{"formula": "tetragonal Ga2Zn2Sc", "sg": "I4/mmm", "xc": "WC", "DOS within ~0.2 eV of E_F [states/eV per atom]": 0.233}
{"formula": "PdNi2Zn3", "case": "(110) film, about 8 Å thick, with Mn for the outermost Ni", "xc": "HSE06", "remark": "doubtful", "DOS within ~0.2 eV of E_F [states/eV per atom]": 0.318}
{"formula": "tetragonal ZnCoTi2 (110)", "sg": "P4/mmm", "case": "film 4.2 angstroms in thickness", "xc": "SOGGA", "DOS within ~0.2 eV of E_F [states/eV per atom]": 1.433}
{"formula": "tetragonal VNbB (001)", "sg": "I4/mmm", "case": "film 19.5 angstroms in thickness", "xc": "PBEsol", "DOS within ~0.2 eV of E_F [states/eV per atom]": 0.700}